Simulation summary

Within HSE06, the complex formed by a Li atom occupying a Zn lattice site and a Sn atom occupying an In lattice site in monoclinic GaInO4Zn [P2/m] (ordered-cation model, ground-state structure for each q) (remark: the pair may not be bound; the supercell may bias an open shell's anisotropy; not checked against measurements) is found to have a transition level above the valence band top at a hydrostatic volume change of -1.5% (+2/+1) of 0.092 eV, a transition level above the valence band top at a hydrostatic volume change of +1.5% (+2/+1) of 0.233 eV, a transition level above the valence band top at +2% biaxial strain in the (001) plane (+2/+1) of 0.011 eV, a transition level above the valence band top at -1% strain under uniaxial stress along [100] (+2/+1) of 0.171 eV and a transition level above the valence band top at +1% strain under uniaxial stress along [100] (+2/+1) of 0.157 eV.

The adsorbed product of the step O-Si(SiCl3)Cl2* + H2O → O-Si(SiCl3)Cl(OH)* + HCl (earlier: Si2Cl6 binds at O-H and loses Cl as HCl; SiCl3 = trichlorosilyl) on amorphous SiO2 bearing 4.1 OH groups per square nanometer (surface coverage 0.69 nm⁻²) was studied in r2SCAN on r2SCAN+rVV10 geometries (remark: one small patch, and a learned potential made the glass; the surface is metastable, as it has a lower form; the product may have lower forms), where its shift of the vacuum level by the adsorbate (relative to the adsorbate-free surface) equals 0.30 eV.

A C atom (bonded to 3 H and C) of intact adsorbed EtOH on Ru(0001) surface with a 1/4 ML p(2×2) oxygen adlayer in hcp hollow sites (surface coverage 0.99 nm⁻²) was studied in r2SCAN ΔSCF on r2SCAN+rVV10 geometries (remark: not checked against measurements; the hole is probably overscreened in this small cell), where its core-level C 1s binding-energy shift (relative to C bonded to 3 H and C in gaseous EtOH, after adding the adsorbate-free surface's work function) equals -0.48 eV and its final-state (screening) part of the C 1s shift (relative to C bonded to 3 H and C in gaseous EtOH, after adding the adsorbate-free surface's work function) equals -1.82 eV.